- amorphous SiOCN (hydrogen content 11 at.%, cell composition Si40O40N18C10H14), reaction Si-O + HCl → Si-Cl + H-O of one molecule with one Si-O bond, one bond chosen as representative, 1.62 Å long, coordination 3 O + 1 N at the attacked Si and 2 Si at the leaving O, angle at that O 120°: r2SCAN+rVV10 (remark: this method missed its lab check on reaction energies; the glass is a bond-switching model; the attacked bond doesn't fully break) ΔE_rxn (vs. free molecule + empty glass, negative = favourable) 1.44 eV
- NiAl in #221, osmium diffusion via vacancies, begun from Os on an Al site and an Al vacancy, lowest pair configuration with Os relocated to an Ni site: DFT (r2SCAN) (remark: not checked against measurements; a lower, disordered structure isn't counted) solute–vacancy binding energy (positive = attractive) 0.44 eV
- monoclinic HfO2, complex formed by a vacant hafnium site and a hydrogen interstitial, net magnetization 0 μB (q = +1), 1 μB (q = 0), metastable geometry for q = +1: DD-r2SCAN (remark: may be a broken-symmetry spin state; from an extrapolated curve; such values missed their lab check) lattice relaxation energy in charge state +1, starting from the relaxed structure of charge state 0 1.13 eV, mean number of phonons emitted (Huang–Rhys factor) on relaxing in charge state +1 from the charge 0 geometry 38
- one additional Ni atom in a low-density amorphous SiO2 network, charge state -1, EF at midgap, averaged over the lowest-energy site of each cell: r2SCAN+rVV10 on r2SCAN geometries (remark: not checked against measurements; the glass is a bond-switching model) solution energy with bulk nickel as the reference state 4.93 eV, E_sol (ref. free Ni atom) 0.09 eV
- the gas-phase ion-pair formation e⁻ + CoCp(vtms) → Co(vtms)⁺ (rearranged) + Cp⁻ + e⁻, vtms: vinyltrimethylsilane: ωB97M-V//ωB97X-D3(BJ) (remark: not checked against measurements) thermodynamic threshold (T = 0 K) 7.68 eV
- amorphous In-Ga-Zn-O (In:Ga:Zn = 1:3:6), Zn atom (bonded to 4 O; 3.67 Å from the defect) at an O vacancy (charge +2; the missing O was bonded to 1 Ga and 3 Zn; nearest metals Zn at 2.2 Å, Ga at 2.3 Å, Zn at 2.5 Å, Zn at 2.6 Å and Ga at 3.1 Å): DFT (r2SCAN) (remark: not checked against measurements; a learned potential made the glass; includes a lasting rearrangement of the glass; without the cell's charged background, about 0.2 eV higher per unit of positive charge; with the core hole its sign may differ) initial-state Zn 1s binding energy relative to the average for zinc in the defect-free film 0.22 eV, initial-state zinc 1s core-electron binding energy minus that of the same atom without the defect -0.13 eV
- amorphous Ga-Zn oxide (Ga:Zn = 2:1), O atom (neighbours Ga at 1.86 Å (which has 4 O), Zn at 2.01 Å (4 O), Zn at 2.06 Å (4 O), Zn at 2.15 Å (4 O); 2.42 Å from the defect) at an O vacancy (charge +2; the missing O was bonded to 2 Ga and 1 Zn; nearest metals Zn at 1.9 Å, Ga at 2.5 Å, Ga at 2.8 Å, Ga at 2.8 Å and Ga at 3.2 Å): r2SCAN ΔSCF (remark: not checked against measurements; a learned potential made the glass; without the cell's charged background, about 0.2 eV higher per unit of positive charge) O 1s BE shift vs. mean O BE of the defect-free film 0.48 eV
- reaction SiH3CH3* → CH3* + SiH3* on Si-terminated MnP-type RhSi(011) (axes b < a < c) precovered with 4.4 CH2CHCH2 per nm², 1.58 nm² surface supercell: RPBE//rev-vdW-DF2 (remark: not checked against measurements; the layer rearranges into a higher form than its reference, and a lower one may exist) reaction energy E_rxn, non-interacting separate adsorbates 0.68 eV
- polar orthorhombic (Pca21) ZrO2 with In on 6.25% of the cation sites and compensating vacancies on 1.56% of the O sites, clamped to the polar phase's (001) plane at 0% biaxial strain, in its own lowest orientation, one quasi-random Zr30In2O63 cell: DFT (r2SCAN) (remark: not checked against measurements) computed bandgap energy (counting any defect levels) 3.90 eV
- Ir(CO)2 adsorbed on the Ir (100) facet: rev-vdW-DF2 (remark: this method missed its lab check) ΔE_form (ref. Ir(s), CH4(g), H2O(g), H2(g)) 2.11 eV
- diamond cubic Si in Fd-3m, Pt on Si's site next to Sn on Si's site, charge +1, spin 1/2, about Cs symmetry, nucleus: Si with 4 Si at 2.35 Å, 3.76 Å from the atom with the most spin, mean of 2 alike: hybrid DFT (HSE06) (remark: the isotropic part lacks core polarization) ²⁹Si isotropic hf coupling (Axx + Ayy + Azz)/3 -16.2 MHz, ²⁹Si dipolar hyperfine coupling T (A∥ = a_iso + 2T) -4.07 MHz
- GeH4 adsorbed on the bare (0001) facet of Ti, coverage 0.84 per nm², reacted: split into GeH (on Ti) and 3 × H (on Ti), 3 Ge-H bonds opened: vdW-DF2 (remark: the same calculation in r2SCAN+rVV10 missed its lab check) reactive adsorption energy relative to the gas-phase molecule (negative = exothermic) -4.56 eV
- gas-phase protonolysis TS for Ti(CH3)Cl3 + CH3CH(CH3)OH → Ti(CH3CH(CH3)O)Cl3 + CH4, singlet PES: ωB97X-D3(BJ) magnitude of the imaginary vibrational frequency 1371 cm^-1, titanium–hydrogen interatomic distance for the additional bond joining the reactants 1.93 Å, Mayer bond order of the extra titanium–hydrogen bond connecting the two reactant fragments 0.16, overall charge on the first reactant's atoms by Hirshfeld (stockholder) partitioning -0.09 e
- aqueous cleavage of the Si-H bond of SiH(NH2)2-H (a cluster model of hydrogen-rich nitride or polysilazane) by water, 3 additional explicit water molecules, pure water, associative mechanism: r2SCAN-D4/SMD//B3LYP-D4 (remark: this method missed its lab check; the change with temperature is unreliable; another path, with a much lower barrier, may be taken instead) log10 of the Eyring rate constant per bond (s⁻¹) in pure water at 80 °C 2.7, log10 of the Eyring rate constant per bond (s⁻¹) in pure water at 160 °C 3.6
- amorphous Ga2O3, O atom (bonded to 3 Ga; 3.33 Å from the defect) at interstitial H (charge -1; as a hydroxyl; nearest metals Ga at 2.5 Å, Ga at 2.6 Å, Ga at 2.9 Å, Ga at 3.2 Å and Ga at 3.2 Å): HSE06 on r2SCAN geometries (remark: such values missed their lab check; a learned potential made the glass; it may ionize in a larger cell; metals trap two of the electrons) oxygen-17 quadrupolar coupling C_Q 5.24 MHz
- TiSi in #62, dissolved Li, rich limits from the elemental reference phases or the onset of spontaneous vacancy formation, neglecting secondary compound phases: DFT (r2SCAN) (remark: this method missed its lab check) Ti-rich equilibrium activation enthalpy of diffusion via V_Si, with its most stable site as the zero of energy 3.71 eV, Q (V_Si mechanism, equilibrium, Si-rich, from the most stable site) 6.99 eV
- polar Pca2₁ phase of Hf0.5Zr0.5O2 with 6.25 cat.% Sn, Hf15Zr15Sn2O64 SQS (one configuration), (111) film strained biaxially by -2%, collective polarization reversal, o-t-o path: r2SCAN+rVV10 saddle-point volume per cation site 33.31 Å3, computed bandgap energy (at the transition state) 4.47 eV
- Ru in #194, free-standing 2.99 nm thick (0001) film, thickness: 14 atomic layers, top-side adsorbate: ordered F at 7.9 atoms/nm², temperature: 300 K, transport direction: [1-100]: DFT (r2SCAN) (remark: not checked against measurements) width-normalised ballistic conductance for a chemical potential shift of -0.2 eV 50.7 G₀/nm, width-normalised ballistic conductance for a chemical potential shift of -0.1 eV 51.7 G₀/nm, width-normalised ballistic conductance for a chemical potential shift of +0.1 eV 53.2 G₀/nm, width-normalised ballistic conductance for a chemical potential shift of +0.2 eV 53.3 G₀/nm
- a shorted capacitor of polar (Pca21) ZrO2 (001) between W(110) electrodes, 8 cation planes thick, bcc W strained to fit the film, abrupt single-domain model, polarization counted from cubic fluorite, with 1/2 F added for each outermost cation at its top interface, polarized toward the top interface, planes counted from the interface that the polarization points away from: r2SCAN+rVV10 (remark: not checked against measurements) cation–anion polar displacement along the film normal in cation plane 2 0.27 Å, cation–anion polar displacement along the film normal in cation plane 3 0.29 Å, cation–anion polar displacement along the film normal in cation plane 4 0.30 Å, cation–anion polar displacement along the film normal in cation plane 5 0.30 Å, cation–anion polar displacement along the film normal in cation plane 6 0.30 Å, cation–anion polar displacement along the film normal in cation plane 7 0.30 Å
- Au2 cluster adsorbed on clean RuO2(110), putative global minimum, unreacted with the surface: RPBE (remark: the same calculation in r2SCAN+rVV10 missed its lab check; the slab's magnetism may be an artefact) island binding energy per atom with respect to well-separated adatoms (> 0 if bound) 0.59 eV, single-atom removal energy, referenced to an isolated adatom on the surface 1.18 eV, formation energy per atom relative to the bulk metal 0.72 eV, binding energy per atom relative to free atoms (positive = bound) 1.74 eV
- H in place of one Mo atom 4.0 Å below the stepped Mo(321) surface, H sits at the side of the vacancy, whose formation is included: rev-vdW-DF2 perpendicular height of hydrogen measured from the outermost atoms of the clean surface -4.72 Å, off-centre displacement of the hydrogen atom 1.28 Å, nearest-neighbor H–Mo distance 1.90 Å, net Bader charge of H -0.36 e, largest atomic displacement in the host lattice 0.10 Å
- SiH2I2* → SiHI2* + H* on the Si-terminated CoSi2(111) surface with 1.8 PF3/nm² preadsorbed, 1.12 nm² surface supercell: harmonic transition-state theory on rev-vdW-DF2 (remark: this method missed its lab check on clean surfaces' barriers) log10 kf(200 °C) in s⁻¹ 7.9, log10 kf(300 °C) in s⁻¹ 8.7, log10 kf(400 °C) in s⁻¹ 9.3, log10 kb (s⁻¹ per site, unit coverages) at 300 °C 0.4
- β-Si3N4(0001) surface with 6.0 Si-H and 6.0 NH groups per nm², etch step (*N)2(*NH)SiH + HCl(g) → (*N)(*NH)SiHCl + *NH (HCl breaking the Si-N back bond (to *N)), 1.50 nm² supercell: r2SCAN+rVV10 energy of the highest occupied state of the initial slab, referenced to vacuum -5.15 eV, vacuum-aligned LUMO level of the starting slab -0.63 eV, out-of-plane dipole change per cell at the transition state (relative to the surface before reaction, positive outwards) -0.21 e Å
- hydroxylated wurtzite ZnO(10-10) with 3.0 on-top OH, 3.0 μ-OH and 3.0 H2O per square nanometre, Si atom (in Cl5Si2; bonded to 3 Cl and Si) of the adsorbed product of the step O-H* + Si2Cl6 → O-Si(SiCl3)Cl2* + HCl (SiCl3 = trichlorosilyl), 0.75 nm⁻² coverage: PBEsol ΔSCF on r2SCAN+rVV10 geometries (remark: not checked against measurements; the product may have lower forms) Si 2p3/2 binding energy minus that of Si bonded to 3 Cl and Si in gaseous Si2Cl6 -1.57 eV
- AlN(10-10), with one F on each top Al and one H on each top N, N atom (bonded to 2 C and Hf; one of 3 alike) of intact adsorbed Hf(NMe2)4, 1.08 nm⁻² coverage: r2SCAN+rVV10 N–C bond length 1.45 Å, N–Hf bond length 2.03 Å, perpendicular height above the outermost heavy atom of the adsorbate-free substrate 3.3 Å
- a 6-atom Sn cluster on α-cristobalite SiO2(101) with 2.4 OSiMe3 and 2.4 OH per nm², lowest form found, unreacted with the surface: r2SCAN+rVV10 (remark: this method missed its lab check; an atom lies within the surface; may include a change of the surface itself; includes the cost of raising sunken adatoms to the surface) island binding energy per atom with respect to well-separated adatoms (> 0 if bound) 2.07 eV, single-atom removal energy, referenced to an isolated adatom on the surface 2.91 eV
- reactant adduct in the vapor-phase protolysis step RuO(OH)2F2 + H2O → RuO(OH)3F + HF, spin multiplicity 1: r2SCAN-D4//ωB97X-D3(BJ) (remark: not checked against measurements) enthalpy relative to the separated reactants at 298 K -32.4 kJ/mol
- Sc-substituted CoAl(110) (one Al replaced in the terminating Al/Co plane): BEEF-vdW on rescaled rev-vdW-DF2 geometries (remark: the same calculation in rev-vdW-DF2 missed its lab check on pure metals) ΔE_sub (Sc from Sc(s), Al to Al(s)) -0.13 eV, energy of the impurity at this site relative to the same kind of site 4.1 Å deep (negative means more stable here) -0.81 eV
- intact Si–O bond close to the interface of SiO2 on Si0.5Ge0.5(001) strained to the Si lattice, 0.8 Å into the amorphous SiO2 from interface 1, total charge 0, reaction: among the atoms of Si-O + H2O, a step that breaks O-H and forms Si-O, Si-O and O-H: hybrid DFT (HSE06) (remark: one path at one site in one model; not checked against measurements) energy of the reaction-path starting point relative to the neutral site and H2O at infinite separation -0.06 eV, final-state energy on the reaction path, measured from the unreacted neutral site and isolated H2O 1.27 eV
- In-Zn-O in the amorphous phase (In:Zn at. ratio 5:1), O atom (neighbours In at 2.12 Å (which has 5 O), In at 2.23 Å (6 O), In at 2.40 Å (6 O), In at 2.43 Å (6 O); 1.73 Å from the defect) at an O vacancy with one H 4.1 Å away (charge +1; as H on metal; the missing O was bonded to 4 In; the metals nearest to the vacant site are In at 2.2 Å, In at 2.3 Å, In at 2.5 Å, In at 2.7 Å and Zn at 2.9 Å): HSE06 ΔSCF on r2SCAN geometries (remark: not checked against measurements; a learned potential made the glass; without the cell's charged background, about 0.2 eV higher per unit of positive charge) O 1s BE shift vs. mean O BE of the defect-free film 0.10 eV
- gas-phase reaction Mo(NH2)Cl3 + NH3 → Mo(NH2)2Cl2 + HCl: PBE0-D3(BJ)//ωB97X-D3(BJ) (remark: the same calculation in ωB97M-V missed its lab check on transition metals' reaction enthalpies) reaction enthalpy ΔHr (298 K) 57.2 kJ/mol
- bare Cu(110) facet, reaction SiH2Cl2 → SiH2Cl* + Cl* (dissociative adsorption), surface cell area 1.08 nm²: r2SCAN+rVV10 (remark: this method missed its lab check on barriers; a lower path may exist) activation barrier from the adsorbed state 0.05 eV, transition state energy with respect to the isolated reactants -1.33 eV, ΔE‡_overall, largest rise from any state to a subsequent one 0.05 eV